cubic titanium monocarbide in No. 225, dissolved Fe, chemical potentials bounded by the elemental phases or spontaneous vacancy formation, competing compounds not considered
functional: r²SCAN
remark: this method missed its lab check; this route is in doubt
activation energy for Ti-vacancy-mediated diffusion at equilibrium under Ti-rich conditions, referenced to the most stable site: 10.63 eV
activation energy for C-vacancy-mediated diffusion at equilibrium under Ti-rich conditions, referenced to the most stable site: 3.82 eV
activation energy for Ti-vacancy-mediated diffusion at equilibrium under C-rich conditions, referenced to the most stable site: 9.84 eV
activation energy for C-vacancy-mediated diffusion at equilibrium under C-rich conditions, referenced to the most stable site: 6.22 eV